We ran rev-vdW-DF2//r2SCAN+rVV10 on the reaction SiH2Cl2(g) → SiH2Cl* + Cl* (dissociative adsorption; SiH2Cl goes to the Ge atom and Cl to the Sn atom) at neighbouring atoms of two dimers in one row (bare Ge and bare Sn) on otherwise H-terminated Ge(001)-(2×1) (2.56 nm² cell) (remark: not checked against measurements) and found that its adsorption energy of the reactant before it reacts (negative values mean binding) is -0.44 eV and its energy of the product relative to the separated reactants is -1.28 eV.
When the Si-vacancy pair (Si<sub>Ga</sub>–V<sub>P</sub>) in GaP (gallium monophosphide) (charge +1, spin 1/2, about Cs symmetry, nucleus: P with 1 Si at 2.29 Å and 3 Ga at 2.39 Å, 2.29 Å from the atom with the most spin, mean of 2 alike) is calculated with DD-PBE0 on HSE06 geometries (remark: this charge is never the stable one), the local spin population from Voronoi analysis is 0.049 electrons.